DFT (PBE) run on In2GeSiO7 in Cm, (100) in-plane biaxial strain of -0.75% finished: maximum first-shell In–neighbour separation r_max = 2.297 angstrom, (100) out-of-plane strain = 0.732 %
DFT (PBEsol) run on InSnO3Br in Pmmm, (001) in-plane biaxial strain of +1.6% finished: maximum first-shell In–neighbour separation r_max = 2.000 angstrom, (001) out-of-plane strain = -0.427 %
DFT (PBE) run on In3AlNSb3 in Pmm2, (001) in-plane biaxial strain of +1% finished: maximum first-shell In–neighbour separation r_max = 2.832 angstrom, (001) out-of-plane strain = -1.231 %
DFT (PBE) run on ordered In0.25Al0.75Sb in Pmm2, (100) in-plane biaxial strain of -2.25% finished: maximum first-shell In–neighbour separation r_max = 2.816 angstrom, (100) out-of-plane strain = 1.518 %
DFT (PBE) run on ScCdInO4 in Imma, +3% uniaxial strain parallel to [100] finished: maximum first-shell In–neighbour separation r_max = 2.223 angstrom, average lateral strain = -0.944 %
DFT (PBEsol) run on ScCu2InO4 in C2/m, (010) in-plane biaxial strain of -4.5% finished: maximum first-shell In–neighbour separation r_max = 2.153 angstrom, (010) out-of-plane strain = 4.938 %
DFT (PBE) run on Au4In7Bi in Amm2, (100) in-plane biaxial strain of +0.8% finished: maximum first-shell In–neighbour separation r_max = 3.415 angstrom, (100) out-of-plane strain = -0.712 %
DFT (PBEsol) run on YIn2Cu3O6 in C2/m, +1.2% uniaxial strain parallel to [001] finished: maximum first-shell In–neighbour separation r_max = 2.194 angstrom, average lateral strain = -0.549 %
DFT (r2SCAN) run on In2GaYN4 in Pm, +2% uniaxial strain parallel to [001] finished: maximum first-shell In–neighbour separation r_max = 2.189 angstrom, average lateral strain = -0.764 %
PBE+D3(BJ) run on InB3N3As in Pmm2, pressure: 0.5 GPa finished: maximum first-shell In–neighbour separation r_max = 2.214 angstrom, relative volume change = -3.449 %
DFT (PBEsol) run on In3GaPAs3 in Pm, (100) in-plane biaxial strain of +2.4% finished: maximum first-shell In–neighbour separation r_max = 2.666 angstrom, (100) out-of-plane strain = -2.683 %
DFT (PBEsol) run on AuIn2Sn2 in Aea2, (001) in-plane biaxial strain of +4.5% finished: maximum first-shell In–neighbour separation r_max = 3.529 angstrom, (001) out-of-plane strain = -7.475 %
DFT (r2SCAN) run on ScIn2N3 in Cmc21, -1% uniaxial strain parallel to [001] finished: maximum first-shell In–neighbour separation r_max = 2.177 angstrom, average lateral strain = 0.322 %
DFT (PBE) run on InAlO3 in Cc, +1.5% uniaxial strain parallel to [010] finished: maximum first-shell In–neighbour separation r_max = 2.178 angstrom, average lateral strain = -0.508 %
DFT (r2SCAN) run on InGaAl4As6 in C222 finished: maximum first-shell In–neighbour separation r_max = 2.609 angstrom
DFT (PBE) run on ScIn2GaN4 in Cmmm, +1.2% biaxial strain in the (001) plane finished: maximum first-shell In–neighbour separation r_max = 2.321 angstrom, (001) out-of-plane strain = -1.035 %
DFT (r2SCAN) run on NiAuAg6In4 in Cm, -2% biaxial strain in the (010) plane finished: maximum first-shell In–neighbour separation r_max = 3.237 angstrom, (010) out-of-plane strain = 2.156 %
DFT (r2SCAN) run on ordered In0.5Ga0.5 in Aem2, +1.2% uniaxial strain parallel to [001] finished: maximum first-shell In–neighbour separation r_max = 3.157 angstrom, average lateral strain = -0.357 %
DFT (PBE) run on In3GaP4 in Cm, +1% biaxial strain in the (100) plane finished: maximum first-shell In–neighbour separation r_max = 2.619 angstrom, (100) out-of-plane strain = -0.464 %
DFT (PBEsol) run on InAlAsSb in Pmm2 finished: maximum first-shell In–neighbour separation r_max = 2.774 angstrom
DFT (PBEsol) run on InGaAl2S5O in P1, (001) in-plane biaxial strain of +1.5% finished: maximum first-shell In–neighbour separation r_max = 2.685 angstrom, (001) out-of-plane strain = -0.868 %
DFT (PBE) run on Cu6InBi in Pmm2, +3.6% biaxial strain in the (001) plane finished: maximum first-shell In–neighbour separation r_max = 2.991 angstrom, (001) out-of-plane strain = -4.830 %
DFT (PBEsol) run on ScInAlGaN4 in Imma, (010) in-plane biaxial strain of +0.8% finished: maximum first-shell In–neighbour separation r_max = 2.292 angstrom, (010) out-of-plane strain = -0.420 %
DFT (r2SCAN) run on In2Ga2AlAs5 in Cm, +1.5% uniaxial strain parallel to [001] finished: maximum first-shell In–neighbour separation r_max = 2.645 angstrom, average lateral strain = -0.480 %
DFT (PBE) run on YInSc2Al2N6 in C2, -1.6% uniaxial strain parallel to [010] finished: maximum first-shell In–neighbour separation r_max = 2.356 angstrom, average lateral strain = 0.402 %
DFT (PBE) run on In3Al2As2Sb3 in Imm2, -3% uniaxial strain parallel to [001] finished: maximum first-shell In–neighbour separation r_max = 2.821 angstrom, average lateral strain = 1.019 %
DFT (PBEsol) run on ordered In0.5Ga0.5P in Cm, (001) in-plane biaxial strain of -1% finished: maximum first-shell In–neighbour separation r_max = 2.561 angstrom, (001) out-of-plane strain = 0.823 %
DFT (PBE) run on InAl5 in P2/m, -1.2% uniaxial strain parallel to [001] finished: maximum first-shell In–neighbour separation r_max = 3.041 angstrom, average lateral strain = 0.227 %
DFT (PBEsol) run on YSc3InN5 in Cm, (010) in-plane biaxial strain of -0.5% finished: maximum first-shell In–neighbour separation r_max = 2.372 angstrom, (010) out-of-plane strain = 0.271 %
DFT (PBE) run on InCuO in Aem2, -2% uniaxial strain parallel to [100] finished: maximum first-shell In–neighbour separation r_max = 2.577 angstrom, average lateral strain = 0.996 %
DFT (r2SCAN) run on AuAg2CuIn12 in Pmm2, at 2 GPa finished: maximum first-shell In–neighbour separation r_max = 3.332 angstrom, relative volume change = -3.505 %
DFT (PBE) run on InGaPAs in Pmm2 finished: maximum first-shell In–neighbour separation r_max = 2.634 angstrom